monoclinic hafnium zirconium sulfide HfZr<sub>2</sub>S<sub>6</sub> (C2/m) by MACE-MPA-0+D3(BJ) (machine-learned potential) → VRH shear modulus G 24.81 GPa, modulus of elasticity (Hill average) 63.50 GPa, Hill-averaged Poisson ratio 0.280
Ag6AsPS8 (Pm), on the lattice of Ag6AsPSe8 by LDA → computed band gap 0.39 eV
cubic AuGeSb (F-43m), +1% [110] uniaxial strain by PBEsol → V/N 23.0 A^3/atom
rhombohedral GaLuB<sub>2</sub>O<sub>6</sub> (R-3) by SevenNet-0 (machine-learned potential) → softest optical mode frequency at q = 0 (negative if unstable) 130.4 cm-1
trigonal TiTa<sub>2</sub>Si<sub>3</sub>C<sub>6</sub> (P3m1), (11-20) biaxial strain, ε = +2% by HSE06 → computed band gap 0.00 eV
monoclinic intermetallic Ca<sub>3</sub>Cd<sub>4</sub>In<sub>2</sub> (C2/m) by PET-OMAD-S (machine-learned potential) → VRH shear modulus G 26.82 GPa, modulus of elasticity (Hill average) 66.63 GPa, Hill-averaged Poisson ratio 0.242, longitudinal wave velocity of the polycrystalline aggregate 3.656 km s⁻¹, transverse elastic wave velocity in the polycrystal 2.132 km s⁻¹, θ<sub>D</sub>^el 240.8 K
orthorhombic Mo<sub>3</sub>WS<sub>2</sub>Te<sub>6</sub> (Imm2) by MS2 (remark: doubtful: it includes the strain energy of another functional's geometry) → E<sub>f</sub> -0.38 eV atom⁻¹
cubic carbon bisulfide (Pa-3), (001) biaxial strain, ε = -1.6% by r2SCAN+D3(BJ) → computed band gap 3.31 eV
monoclinic titanium platinum nickel silicide Ti<sub>3</sub>Pt<sub>2</sub>NiSi<sub>3</sub> (Cm) by SevenNet-l3i5 (machine-learned potential) → V/N 16.1 A^3/atom
LiMgCu12Al2 (Imm2), +0.8% biaxial strain in the (010) plane by r2SCAN → cell length a 5.207 Å, unit-cell parameter b 8.416 Å, cell length c 8.984 Å, D<sub>calc</sub> 7.151 g cm⁻³, ⟨d<sub>NN</sub>⟩ 2.552 Å, minimum first-shell distance around Li 2.563 Å
rhombohedral indium bismuth selenide InBiSe<sub>2</sub> (R3m) by r2SCAN+rVV10 → hole effective mass m<sub>h</sub>* harmonically averaged over directions 0.260 mₑ
Ge3Si2C (Cm) by PET-OMAD-S (machine-learned potential) → V/N 17.4 A^3/atom
monoclinic SnSrSb<sub>2</sub>O<sub>8</sub> (C2/m) by QSGW → computed band gap 4.99 eV
rhombohedral erbium molybdenum nitride ErMoN<sub>2</sub> (R-3m) by MACE-MPA-0 (machine-learned potential) (remark: not the ground state) → VRH shear modulus G 107.0 GPa, modulus of elasticity (Hill average) 273.3 GPa, single-crystal elastic constant C11 336.8 GPa, single-crystal elastic constant C12 136.8 GPa, single-crystal elastic constant C13 140.2 GPa, single-crystal elastic constant C33 331.6 GPa
CaAg2Se4 (I41/a), at 1 GPa by r2SCAN-L → V/N 24.1 A^3/atom
orthorhombic gallium indium arsenide Ga<sub>2</sub>InAs<sub>3</sub> (Cmc2<sub>1</sub>) by HSE06 → computed band gap 0.87 eV